formula & system & method & remark & result \\
\hline
InGaZnO4 in the amorphous phase & O atom (bonded to 1 In, 2 Ga and 1 Zn; 2.70 Å from the defect) at interstitial H (charge -1; as H on metal; nearest metals Ga at 1.6 Å, In at 2.5 Å, In at 2.8 Å, In at 3.1 Å and Ga at 3.2 Å) & r2SCAN meta-GGA & such values missed their lab check; a learned potential made the glass; usually not the lowest form at this charge; the sign means little, as η is near 1 & electric quadrupole coupling constant C_Q of the O-17 nucleus -1.84 MHz; asymmetry parameter of the nuclear quadrupole interaction 0.99 \\
amorphous oxide of In and Zn in the atomic ratio 5:1 & O atom (bonded to 4 In at 2.14 to 2.32 Å), no defects, quench #1 & HSE06 on r2SCAN geometries & such values missed their lab check; a learned potential made the glass & electric quadrupole coupling constant C_Q of the O-17 nucleus -1.90 MHz \\
amorphous In-Ga-Zn oxide (In:Ga:Zn = 4:2:3) & O atom (bonded to 1 In and 3 Zn; 3.71 Å from the defect) at interstitial H (charge -1; as a hydroxyl; nearest metals Zn at 2.3 Å, Zn at 2.3 Å, Zn at 2.5 Å, In at 2.7 Å and In at 3.1 Å) & r2SCAN meta-GGA & such values missed their lab check; a learned potential made the glass; it may ionize in a larger cell; metals trap two of the electrons, and in HSE06 such forms are almost never as stable as charge +1 & electric quadrupole coupling constant C_Q of the O-17 nucleus -2.88 MHz; asymmetry parameter of the nuclear quadrupole interaction 0.48 \\
amorphous oxide of Ga and Zn in the atomic ratio 1:5 & O atom (bonded to 4 Zn; to 3 Zn without the defect; 3.64 Å from the defect) at an O vacancy (charge 0; the missing O was bonded to 4 Zn; nearest metals Zn at 1.4 Å, Zn at 1.9 Å, Zn at 1.9 Å, Ga at 3.3 Å and Zn at 3.5 Å) & r2SCAN meta-GGA & such values missed their lab check; a learned potential made the glass & electric quadrupole coupling constant C_Q of the O-17 nucleus 3.59 MHz; asymmetry parameter of the nuclear quadrupole interaction 0.30 \\